DFT results

| compound | symmetry | system | theory | surface energy [J/m2] |
|---|---|---|---|---|
| NaIn2I3 | #71 | (001)-oriented surface, 21.5 Å thick | r2SCAN | 0.12 |
| CeScSi | #139 | (001)-oriented surface, 7.8 Å thick | PBEsol+SOC | 0.92 |